At the GAM level, Co5CaBaGe4 in Cm, no. 8 (remark: doubtful: it includes the strain energy of another functional's geometry) shows a formation energy of 0.00 eV per atom.